formula	case	theory	remark	result
α-cristobalite SiO₂(101) with 4.9 Q3 silanols (single Si-OH) per nm²	reaction O-Si(nPr)Cl2* + H2O → O-Si(nPr)Cl(OH)* + HCl (co-reactant's ligand exchange; following O-H* + Si(nPr)Cl3 → O-Si(nPr)Cl2* + HCl; the grafted Si is bonded to one O of the surface), A = 1.63 nm² per surface cell	HSE06-D3(BJ)//r2SCAN+rVV10	r2SCAN+rVV10 missed its lab check on barriers	activation energy with respect to the adsorbed reactant 0.67 eV; saddle-point energy relative to the separated reactants 0.10 eV; reverse activation energy from the adsorbed products 0.86 eV; overall barrier height, largest energy difference between any state and a later, higher one, counting desorption 0.67 eV
polar orthorhombic (Pca21) HfO₂ with Al on 6.25% of the cation sites and compensating vacancies on 1.56% of the O sites	film constrained in plane to the (001) net of the polar phase, biaxially strained by -3%, own lowest-energy orientation, alloy modeled by one Hf₃₀Al₂O₆₃ SQS	DFT-r2SCAN	not checked against measurements	pseudocubic lattice parameter, shortest axis 4.860 Å; second-longest pseudocubic lattice parameter 5.086 Å; max(apc, bpc, cpc) 5.296 Å
N on O's site in a stack of monoclinic HfO2(010) between W(110) electrodes with 5.6 more O per nm²	1.7 Å from the electrode's outer plane at interface 1, at a site bonded to 2 Hf + 2 W, 9.4×10¹³ per cm²	DFT-r2SCAN	one site in one model; only its sign was checked against measurements	ΔΦe, positive for increasing effective work function 0.10 eV
CF4 adsorbed on amorphous Al2O3 with 7.2 OH per nm²	coverage 0.90 per nm², intact	r2SCAN+rVV10	one small patch, and a learned potential made the glass; the surface is metastable, as it has a lower form; a bond of the surface opens	closest nonbonded contact between adsorbate F and surface Al 3.19 Å; largest Δd(C-F) on adsorption 0.014 Å
C in place of one Ti atom 1.0 Å below the Si-terminated C54-TiSi2(111) surface	axes a < b < c, C relaxes off the site	r2SCAN+rVV10 on rescaled rev-vdW-DF2 geometries	the same calculation in rev-vdW-DF2 missed its lab check on pure metals; the clean surface is partly reconstructed; reference state: metastable, as a structure with a displaced host atom lies lower	segregation energy relative to the equivalent site 4.7 Å below the surface (negative if this site is favored) -2.04 eV
fluorine-on-oxygen substitutional defect in InGaZnO₄ (amorphous, low density, 5.53 g/cm³)	Fermi level at Ec, reference states 1/2 F₂ and 1/2 O₂, first shell of the O site before defect formation: Zn 1.82 Å, Ga 1.90 Å, In 2.21 Å, In 2.49 Å	DFT-r2SCAN	a learned potential made the glass; not checked against measurements; one site in one model; includes a lasting rearrangement of the glass	defect formation energy, q = -1 1.17 eV
reaction Al(C2H5)(Cp)* → Al(C2H5)* + (Cp)* on Al/Ni-terminated NiAl(110)	-	r2SCAN+rVV10//rev-vdW-DF2	the same calculation in rev-vdW-DF2 missed its lab check; no saddle was found on the path	Ea along the proposed path (from the adsorbed reactant) 0.15 eV
the gas-phase ion-pair formation e⁻ + In(NCO)3 → In(NCO)2⁺ + NCO⁻ + e⁻	-	ωB97M-V//ωB97X-D3(BJ)	not checked against measurements	thermochemical threshold at 0 K 8.14 eV